Simulation summary

## ZrPtCu2 (space group P4/mmm)
BLYP results
remark: without LO-TO splitting
highest zone-center phonon frequency: 173 cm-1

## rhombohedral Cl1 Cs1 I6 (space group No. 166)
GGA-PBEsol results
remark: without LO-TO splitting
highest zone-center phonon frequency: 190 cm-1

## cubic Ba2 In1 O6 Ru1 (space group No. 225)
r²SCAN results
remark: not the ground state; without LO-TO splitting
highest zone-center phonon frequency: 762 cm-1

## Ca4Cu4SbAs3 (space group I4mm), at 5 GPa
GGA-PBEsol results
remark: without LO-TO splitting
highest zone-center phonon frequency: 255 cm-1

## monoclinic Hg2 S3 Te1 Zn2 (space group No. 8)
GGA-PBEsol results
remark: without LO-TO splitting
highest zone-center phonon frequency: 301 cm-1

## orthorhombic Cu1 Fr1 S1 (space group No. 63)
r²SCAN results
remark: without LO-TO splitting
highest zone-center phonon frequency: 421 cm-1

## BaNi2Sn2O7 (space group I4/mmm)
r²SCAN results
remark: not the ground state; without LO-TO splitting
highest zone-center phonon frequency: 729 cm-1

## MnPbO3 (space group R-3)
PET-OMat-S (machine-learned potential) results
remark: without LO-TO splitting
highest zone-center phonon frequency: 648 cm-1

## Hf2PbC (space group P63/mmc)
GGA-PBEsol results
remark: without LO-TO splitting
highest zone-center phonon frequency: 601 cm-1

## monoclinic ordered HgSe0.25Te0.75 (space group No. 6), same cell size and shape as Cd4SeTe3
PET-OMat-S (machine-learned potential) results
remark: without LO-TO splitting
highest zone-center phonon frequency: 151 cm-1

## cubic Hf1 Zn3 (space group No. 221)
HISS results
remark: without LO-TO splitting
highest zone-center phonon frequency: 195 cm-1

## monoclinic Bi1 Ge1 Se1 Te2 (space group No. 5), under biaxial strain of +1% in the (001) plane
r²SCAN+D3(BJ) results
remark: without LO-TO splitting
highest zone-center phonon frequency: 300 cm-1